{"compound": "Co-Pd-Pt-Ni compound Co4Pd5PtNi2", "space_group": "#1", "method": "EAM (force field)", "incompressibility [GPa]": 187}
{"compound": "Sr-Ag-Zn-Al compound Sr2Ag3ZnAl4", "space_group": "#115", "method": "HSE06 hybrid DFT", "incompressibility [GPa]": 58}